Computed values

substitutional S at the Al site 5.5 Å below the Al-terminated γ-TiAl(110) surface (indices given with respect to the four-atom unit cell) was studied in r2SCAN+rVV10 on rescaled rev-vdW-DF2 geometries (remark: the same calculation in rev-vdW-DF2 missed its lab check on pure metals; the slab may have a lower magnetic state), where its formation energy of substitutional S on the Al site relative to H2S(g) − H2(g) and Al(s) equals 0.38 eV.